Q: What does RPBE give for Ta solute at the Ir Σ5(210)[001] STGB (fcc) (1.21 solute atoms per nm²) (remark: the same calculation in r2SCAN missed its lab check)?
A: The strongest-binding-site segregation energy, relative to the most stable site in bulk Ir (negative if bound) is -0.16 eV.